{"formula": "MgNiFe4O8", "sg": "R3m", "xc": "r²SCAN+U", "C11 [GPa]": 303, "C12 [GPa]": 134, "C13 [GPa]": 122, "C33 [GPa]": 291, "C44 [GPa]": 62.3, "C14 [GPa]": 17.9}
{"formula": "orthorhombic ScPt2Al", "sg": "Pmmm", "xc": "r2SCAN meta-GGA", "ε2^inter(3 eV)": 10, "ε2^inter(5 eV)": 11}
{"formula": "monoclinic Ti6Ni5Ru", "sg": "C2/m", "xc": "r2SCAN meta-GGA", "unscreened plasma frequency [eV]": 2.67, "rms band velocity at the Fermi level [×10⁵ m/s]": 2.26, "bulk resistivity × electron mean free path [×10⁻¹⁶ Ω m²]": 16.7, "lowest plasma frequency ωp [eV]": 1.98, "plasma frequency along the direction where it is highest [eV]": 3.32, "ρ0λ along the best axis [×10⁻¹⁶ Ω m²]": 11.5}
{"formula": "tetragonal Zr9In2Sn", "sg": "P4/mmm", "xc": "r2SCAN meta-GGA", "shear modulus G [GPa]": 52.2, "Young's modulus [GPa]": 134, "lateral contraction ratio ν": 0.28, "mass per unit volume [g/cm³]": 7.28, "hydrostatic bulk modulus [GPa]": 102, "universal anisotropy": 1.2}
{"formula": "orthorhombic Y5ZrZn6", "sg": "Cmmm", "xc": "r2SCAN meta-GGA", "bulk modulus B0 [GPa]": 71}
{"formula": "tetragonal Ti2NiIrCu2Al2", "sg": "P-4m2", "xc": "r2SCAN meta-GGA", "ε2^inter(0.5 eV)": 16, "ε2^inter(0.75 eV)": 22, "ε2^inter(1 eV)": 40, "ε2^inter(1.25 eV)": 24, "ε2^inter(1.5 eV)": 22, "ε2^inter(2 eV)": 21}
{"formula": "Ag7BiSe6", "sg": "R3", "xc": "r2SCAN meta-GGA", "bulk resistivity times mean free path along the axis where the product is largest [×10⁻¹⁶ Ω m²]": 54.7}
{"formula": "orthorhombic Cu3SbSe3", "sg": "Pnma", "xc": "r2SCAN meta-GGA", "Cu 3d PDOS per atom integrated over occupied states": 9.8, "occupied Cu 3d band centre relative to the VBM [eV]": -2.26, "Sb 5s PDOS per atom integrated over occupied states": 1.8, "occupied Sb 5s band centre relative to the VBM [eV]": -9.19, "Sb 5p PDOS per atom integrated over occupied states": 2.7, "Se 4p PDOS per atom integrated over occupied states": 4.7}